With r2SCAN, we obtain for CrRu3 in P63/mmc a largest atomic magnetic moment of 2.39 μB, a μ_0M_s of 0.17 T, a modulus of the electron spin polarization P(EF) of 3 % and an energetic preference for ferromagnetism over the lowest-lying alternative ordering of 66 meV per magnetic atom.

Calculations on LaNiAg in Cmcm, no. 63 with PBEsol yield a theoretical density of 8.31 g/cm³, an energy above the lowest-energy combination of other phases of 28 meV/atom and a density of states at the Fermi level of 0.73 per eV per atom.

With PBEsol, we obtain for LaGe in Cmcm, no. 63 a theoretical density of 6.76 g/cm³, an energy above the lowest-energy combination of other phases of 23 meV/atom and a density of states at the Fermi level of 0.93 per eV per atom.

Calculations on Ga4GeSb2Te in I-42m, no. 121 with r2SCAN yield a theoretical density of 5.42 g/cm³, an energy above the lowest-energy combination of other phases of 5 meV/atom and a cohesive energy per atom of 3.06 eV per atom.